First-principles data

1. K<sub>2</sub>P<sub>4</sub>S<sub>7</sub> (C2/c): DFT-PBEsol (remark: doubtful) orientationally averaged effective hole mass (harmonic average) 1.568 m_e
2. GeSi<sub>11</sub> (P-4m2), +1.2% (001) biaxial strain: DFT-r2SCAN average volume per atom 20.6 Å³ per atom
3. ordered W<sub>0.5</sub>Mo<sub>0.5</sub>O<sub>3</sub> (P4mm): DFT-r2SCAN a 5.296 angstrom, crystallographic density D<sub>x</sub> 5.544 g/cm^3, maximum first-shell Mo–neighbour separation r<sub>max</sub> 1.893 angstrom
4. KMgSb (P4/nmm), under biaxial strain of -3% in the (001) plane, other dimensions fixed: PET-OMat-S (machine-learned potential) (remark: without LO-TO splitting) highest optical phonon frequency at Γ 272 cm^-1
5. lanthanum niobate (LaNbO<sub>4</sub>) (P-4m2), at 4 GPa: DFT-PBEsol a 3.582 angstrom, c-axis length 5.629 angstrom, crystallographic density D<sub>x</sub> 6.800 g/cm^3, mean NN distance 2.147 angstrom, average La-site bond length (4 nearest neighbors) 2.271 angstrom [experimental value: LaNbO4 (monoclinic, C2/c) at ambient pressure: density = 5.906 g/cm³ (powder, X-ray density, XRD unit cell)]
6. CoRuAl (F-43m), constrained to the CoCuAl lattice: LAK density of states N(E) averaged over approximately E<sub>F</sub> ± 0.2 eV 0.581 states/eV per atom, avg. Fermi velocity v<sub>F</sub> 4.947 10⁵ m/s, spin polarization around the Fermi energy -49.91 %, max. atomic spin moment m<sub>s</sub> 2.047 μ_B
7. AsSbSeTe2, sheet: revTPSS EA 4.30 eV
8. rhombohedral bismuth ferrite: DFT-PBEsol net magnetic moment μ 0.00 μB/atom [experimental value: BiFeO3 (perovskite): saturation moment per atom = 0.01 μB (in a saturating field, 5 K, weak ferromagnetism of canted antiferromagnet, epitaxial film, SQUID magnetometry)]
9. Bi4CrCo3O12 (R3): PBE+U a 5.586 angstrom, c-axis length 28.32 angstrom
10. Ca<sub>3</sub>SrNb<sub>2</sub>O<sub>9</sub> (P-3m1): DFT-PBEsol average volume per atom 14.9 Å³ per atom
11. ordered Mg<sub>0.125</sub>Zn<sub>0.875</sub>O (P3m1): DFT-PBEsol electron effective mass 0.17 m_e
12. NaKCl2 (R-3m): PET-OMat-S (machine-learned potential) average volume per atom 27.5 Å³ per atom